{"compound": "h-BN", "space_group": "P6_3/mmc", "system": "Si–vacancy complex (Si_B–V_B), at the measured lattice, charge -1, spin 1/2, about C1 symmetry, nucleus: B with 3 N at 1.39 to 1.47 Å, 3.89 Å from the atom with the most spin", "method": "HSE06", "remark": "in a test radical the isotropic part was over 25% off the all-electron value", "smallest-magnitude ¹¹B A-tensor principal component [MHz]": 7.89, "intermediate-magnitude principal value of A(¹¹B) [MHz]": 9.46, "largest-magnitude principal value of A(¹¹B) [MHz]": 19.5, "core spin-polarisation contribution to the ¹¹B Fermi contact term [MHz]": -0.34}
{"compound": "one Ne atom on free-standing monolayer 1H-MoS2 with a vacancy of one Mo and all its six S neighbours", "system": "physisorbed", "method": "rev-vdW-DF2 on r2SCAN+rVV10 geometries", "total spin moment M_s [μB]": 6}
{"compound": "wurtzite GaN", "space_group": "P6_3mc", "system": "Cd–F complex (Cd_Ga–F_i), most favourable atomic arrangement for each defect charge", "method": "DD-r2SCAN", "remark": "the pair may not be bound; not checked against measurements", "relaxation volume for q = -2, E_F at the VBM [Å3]": 16.9, "relaxation volume for q = -2, E_F at the CBM [Å3]": 4.9, "strain derivative of the defect formation energy, dE_f/dε, for biaxial tension in the (001) plane, q = -2, E_F at the VBM [meV/%]": -297, "minimum ∂E_form/∂ε over orientations, uniaxial tension along [100] with lateral relaxation, charge state -2, Fermi level at E_v [meV/%]": -109, "max. dE_f/dε over orientations (uniaxial stress ∥ [100], tensile ε > 0, q = -2, E_F = E_VBM) [meV/%]": -96}
{"compound": "hexagonal Re", "space_group": "P6_3/mmc", "system": "suspended 0.45 nm diameter [2-1-10]-oriented nanowire, 3 atoms per unit cell", "method": "r2SCAN", "remark": "magnetic here, unlike the bulk, perhaps spuriously; functionals differ widely on its moments; another spin state competes", "maximum magnetic moment per atomic site [μB]": 0.28, "minimum local magnetic moment (negative if antiparallel to the largest) [μB]": 0.04, "summed site magnetic moments Σm_i per 3-atom cell [μB]": 0.36}
{"compound": "rutile SnO2", "system": "W substitutional on Sn, charge +1, spin 1/2, about D2h symmetry, nucleus: O with 3 Sn at 2.05 to 2.06 Å, 4.98 Å from the atom with the most spin, mean of 4 alike", "method": "r2SCAN on HSE06 geometries", "remark": "sensitive to the k-mesh; rough, as it's sensitive to the k-mesh; in a test radical the isotropic part was over 25% off the all-electron value", "Fermi contact hyperfine coupling a_iso of ¹⁷O [MHz]": -1.47, "¹⁷O dipolar hyperfine coupling T (A∥ = a_iso + 2T) [MHz]": -0.68}
{"compound": "orthorhombic Si2N2O", "space_group": "Cmc2_1", "system": "Al–Al complex (Al_Si–Al_Si), charge -1, spin 1/2, about C1 symmetry, nucleus: Al with 1 O at 1.70 Å and 3 N at 1.81 to 1.87 Å, part of the defect, 1.87 Å from the atom with the most spin", "method": "HSE06", "remark": "the isotropic part lacks core polarization", "²⁷Al principal hyperfine constant A_ii (smallest in magnitude) [MHz]": -21.6, "intermediate-magnitude principal component of A(²⁷Al) [MHz]": -22.9, "largest-magnitude principal value of the ²⁷Al hyperfine tensor [MHz]": -23.4}
{"compound": "near-interface arsenic vacancy in the HfO2/Ga-terminated GaAs(001) stack", "system": "interface 1 (HfO2 on the upper cation-terminated (001) face of GaAs), 1.8 Å into GaAs, bonded to 4 Ga", "method": "HSE06", "remark": "one site in one model; this method missed its lab check", "effective electron correlation energy, U_eff, of the defect in charge state +2 [eV]": -0.62, "effective electron correlation energy, U_eff, of the defect in charge state +1 [eV]": 1.14, "effective electron correlation energy, U_eff, of the defect in charge state 0 [eV]": 0.02}
{"compound": "amorphous In-Ga oxide (In:Ga = 1:2)", "system": "O atom (bonded to 1 In and 2 Ga at 1.87 to 2.16 Å), defect-free, quenched sample 8", "method": "r2SCAN with semicore states", "remark": "such values missed their lab check; a learned potential made the glass", "C_Q (e²qQ/h) of ¹⁷O [MHz]": 4.88}
{"compound": "substitutional As on an Si site at the coincidence interface between tetragonal MoSi2(110) and N-terminated hexagonal wurtzite AlN(000-1)", "system": "A = 0.71 nm² per solute, coincidence lattice of 4:9 surface meshes, azimuthal rotation 0.1°, AlN strained by -2.8% and -3.1%", "method": "r2SCAN", "remark": "not checked against measurements; an idealized interface, with no sites tried inside the AlN; the conductor would break within itself first; the fracture surfaces are metastable; includes a transfer of charge that parted faces wouldn't have", "solute energy on the AlN fracture surface minus that on a substitutional site in bulk MoSi2 [eV]": -3.45}
{"compound": "molybdenum at a Σ5 coincidence-site-lattice symmetric tilt boundary in fcc Cu, (210) plane and [001] tilt axis", "system": "substituted for Cu, areal solute concentration 7.0 atoms/nm²", "method": "r2SCAN", "min. Mo-Cu interatomic distance, d_min [angstrom]": 2.67, "Bader charge q_B of the Mo impurity [e]": 0.68, "normal expansion relative to the clean grain boundary [angstrom]": 0.24}
{"compound": "a single Au adatom at a close-packed step of Al(100)", "method": "r2SCAN+rVV10", "closest Al contact distance at the base of the step [angstrom]": 2.51, "absolute value of the Hirshfeld magnetic moment at the step's foot [μB]": 0.00}
{"compound": "W adatom on a free-standing 1T-TiS2 monolayer containing a single top-layer S vacancy", "method": "rev-vdW-DF2 on r2SCAN+rVV10 geometries", "remark": "the same calculation in r2SCAN+rVV10 missed its lab check; a lower path may be missing", "energy relative to an adatom on the pristine sheet at the transition state for passing through [eV]": 1.32}
{"compound": "the reaction tmm* → CH2C(CH)CH2* + H* on Al-terminated NiAl(100)", "system": "tmm: trimethylenemethane", "method": "r2SCAN+rVV10//rev-vdW-DF2", "remark": "the same calculation in rev-vdW-DF2 missed its lab check", "activation energy from the adsorbed reactant [eV]": 1.60}
{"compound": "bare (111) surface of cubic bixbyite Y2O3", "system": "O atom (in CHO2; bonded to C, and to 2 Y of the surface) of reacted HCOOH (split into CHO2 (on Y) and H (on O)), coverage 0.52 × 10¹⁴ cm⁻²", "method": "PBEsol ΔSCF on r2SCAN+rVV10 geometries", "remark": "not checked against measurements; other products may be lower", "O 1s core-level shift (CLS) from the line of O bound to C in gas-phase HCOOH [eV]": -1.88}
{"compound": "ZnO(0001) (wurtzite, hydroxylated, 5.6 bridging OH/nm²)", "system": "Cl atom (bonded to Zn of the surface) of reacted Si2Cl6 (split into Cl5Si2 (on O) and Cl (on Zn)), coverage 0.92 × 10¹⁴ cm⁻²", "method": "r2SCAN ΔSCF on r2SCAN+rVV10 geometries", "remark": "its lab check passed, but had no case like this; the slab has an unscreened polarization field; the slab's own field lowers the top's lines by roughly 0.2 eV against the substrate's; other products may be lower", "BE(Cl 2p3/2) relative to E_vac of the surface prior to adsorption (single-line experimental calibration) [eV]": 201.51}
{"compound": "α-cristobalite SiO2(101) surface with 4.9 single silanol groups per nm²", "system": "band of the bend of OH bonded to Si (mixed with the Si-O stretch of OH bonded to Si; motion of the slab's own bonds; the lower in wavenumber of 2 such; one mode per cell) at the reacting site before the step Hf-O-H* + ZnEt2 → Hf-O-ZnEt* + C2H6 (earlier: HfCl4 binds at O-H and loses Cl as HCl, then H2O replaces the grafted group's Cl with OH, releasing HCl (three times)), computational cell 1.6 nm² in area", "method": "PBEsol", "remark": "not checked against measurements; rough, from few k-points", "integrated IR absorption intensity per cell, summed over both in-plane polarisations [km/mol]": 87}